Computed values

At the r²SCAN+SOC level, Sr4Cd4SiGe3 (I4mm) shows a mean atomic volume of 26.2 A^3/atom.
At the MACE-MPA-0 (machine-learned potential) level, Ba2Y2O5 (C2/m) (-1.5% uniaxial strain along [100]) shows a mean atomic volume of 17.8 A^3/atom.
According to r²SCAN, Mg$_{2}$Ga$_{3}$ (R$\bar{3}$m) has a mean atomic volume of 18.9 A^3/atom.
At the r²SCAN level, AlGaP$_{2}$ (Pmn2$_{1}$) shows a mean atomic volume of 21.5 A^3/atom.